DFT results

Crystal; Symmetry; Functional; Remark; Alloy formation enthalpy from the Fm3̄m parent compounds CdO and CoO [meV per atom]; Isotropic Poisson ratio (VRH); Longitudinal acoustic velocity (polycrystalline average) [km/s]; Polycrystalline transverse sound velocity [km/s]; ΘD (elastic) [K]
cubic Co₃CdO₄; Pm3̄m, No. 221; PBEsol; not the ground state; 170.3; 0.452; 5.397; 1.602; 249.8